Simulation summary

With r²SCAN, we obtain for monoclinic La2Ru2Al2C [C2/m, monoclinic] a single-crystal elastic constant C46 of -4.7 GPa.
With r²SCAN, we obtain for orthorhombic CaMnGa4 [Pmma, orthorhombic] a single-crystal elastic constant C11 of 111 GPa, a single-crystal elastic constant C12 of 47.4 GPa, a single-crystal elastic constant C13 of 37.2 GPa, a single-crystal elastic constant C22 of 91.6 GPa, a single-crystal elastic constant C23 of 23.0 GPa and a single-crystal elastic constant C33 of 104 GPa.
With r²SCAN, we obtain for cubic Sc4GeAs3 [Pm-3m, cubic] a single-crystal elastic constant C11 of 195 GPa, a single-crystal elastic constant C12 of 35.6 GPa and a single-crystal elastic constant C44 of 34.3 GPa.
Calculations on triclinic AuGe12Si16P3 [P1, triclinic] with r²SCAN yield a single-crystal elastic constant C45 of 11.4 GPa, a single-crystal elastic constant C46 of -5.1 GPa and a single-crystal elastic constant C56 of -1.7 GPa.
With r2SCAN+rVV10, we obtain for triclinic C6H14N4S2 [P-1, triclinic] a single-crystal elastic constant C44 of 6.1 GPa, a single-crystal elastic constant C55 of 5.5 GPa, a single-crystal elastic constant C66 of 7.8 GPa, a single-crystal elastic constant C14 of -0.2 GPa, a single-crystal elastic constant C15 of -0.7 GPa and a single-crystal elastic constant C16 of 3.7 GPa.
Calculations on Co3(AsO4)2 [P21/c] with r2SCAN+U yield a single-crystal elastic constant C44 of 60.2 GPa, a single-crystal elastic constant C55 of 54.6 GPa, a single-crystal elastic constant C66 of 55.7 GPa, a single-crystal elastic constant C15 of -11.9 GPa, a single-crystal elastic constant C25 of -7.1 GPa and a single-crystal elastic constant C35 of -3.1 GPa.
Calculations on rhombohedral Bi2SbTe [R-3m, rhombohedral] with r2SCAN+rVV10 yield a single-crystal elastic constant C11 of 73.7 GPa, a single-crystal elastic constant C12 of 39.4 GPa, a single-crystal elastic constant C13 of 55.9 GPa, a single-crystal elastic constant C33 of 62.5 GPa, a single-crystal elastic constant C44 of 32.3 GPa and a single-crystal elastic constant C14 of 22.3 GPa.
With r²SCAN, we obtain for monoclinic KGaCr2O8 [C2/m, monoclinic] a single-crystal elastic constant C44 of 20.0 GPa, a single-crystal elastic constant C55 of 13.2 GPa, a single-crystal elastic constant C66 of 27.0 GPa, a single-crystal elastic constant C15 of -9.3 GPa, a single-crystal elastic constant C25 of -3.6 GPa and a single-crystal elastic constant C35 of -3.4 GPa.
With r²SCAN, we obtain for hexagonal CaNi6Ga4 [P-6m2, hexagonal] a single-crystal elastic constant C11 of 198 GPa, a single-crystal elastic constant C12 of 113 GPa, a single-crystal elastic constant C13 of 107 GPa, a single-crystal elastic constant C33 of 195 GPa and a single-crystal elastic constant C44 of 60.9 GPa.
With r²SCAN, we obtain for tetragonal Zr2Pd2AlBi [I-42d, tetragonal] a single-crystal elastic constant C11 of 184 GPa, a single-crystal elastic constant C12 of 90.3 GPa, a single-crystal elastic constant C13 of 87.7 GPa, a single-crystal elastic constant C33 of 181 GPa, a single-crystal elastic constant C44 of 62.3 GPa and a single-crystal elastic constant C66 of 61.5 GPa.
Calculations on monoclinic BaYAgO3 [P21/m, monoclinic] with r²SCAN yield a single-crystal elastic constant C11 of 111 GPa, a single-crystal elastic constant C12 of 65.2 GPa, a single-crystal elastic constant C13 of 83.4 GPa, a single-crystal elastic constant C22 of 138 GPa, a single-crystal elastic constant C23 of 61.9 GPa and a single-crystal elastic constant C33 of 164 GPa.
With r2SCAN+rVV10, we obtain for monoclinic La4RhPtTe2 [P2/m, monoclinic] a single-crystal elastic constant C44 of 21.2 GPa, a single-crystal elastic constant C55 of 23.8 GPa, a single-crystal elastic constant C66 of 26.8 GPa, a single-crystal elastic constant C15 of -6.7 GPa, a single-crystal elastic constant C25 of 7.1 GPa and a single-crystal elastic constant C35 of 0.0 GPa.
Calculations on pyrite-type platinum diantimonide with r²SCAN yield a single-crystal elastic constant C11 of 245 GPa, a single-crystal elastic constant C12 of 53.8 GPa and a single-crystal elastic constant C44 of 57.7 GPa. Experimentally, it has a C11 of 260 GPa (pyrite, single crystal, 298 K, ultrasonic pulse-echo), a C12 of 68 GPa (pyrite, single crystal, 298 K, ultrasonic pulse-echo) and a C44 of 59 GPa (pyrite, single crystal, 298 K, ultrasonic pulse-echo).
With r2SCAN+rVV10, we obtain for triclinic ZnGaAlTe3Se [P1, triclinic] a single-crystal elastic constant C11 of 58.9 GPa, a single-crystal elastic constant C12 of 27.5 GPa, a single-crystal elastic constant C13 of 30.7 GPa, a single-crystal elastic constant C22 of 57.1 GPa, a single-crystal elastic constant C23 of 30.5 GPa and a single-crystal elastic constant C33 of 60.6 GPa.
Calculations on monoclinic Sr2PtIrO6 [C2/m, monoclinic] with r²SCAN yield a single-crystal elastic constant C11 of 178 GPa, a single-crystal elastic constant C12 of 71.6 GPa, a single-crystal elastic constant C13 of 78.0 GPa, a single-crystal elastic constant C22 of 237 GPa, a single-crystal elastic constant C23 of 137 GPa and a single-crystal elastic constant C33 of 253 GPa.
Calculations on tetragonal CoPt5 [P4/mmm, tetragonal] with r²SCAN yield a single-crystal elastic constant C11 of 440 GPa, a single-crystal elastic constant C12 of 133 GPa, a single-crystal elastic constant C13 of 201 GPa, a single-crystal elastic constant C33 of 336 GPa, a single-crystal elastic constant C44 of 77.0 GPa and a single-crystal elastic constant C66 of 44.3 GPa.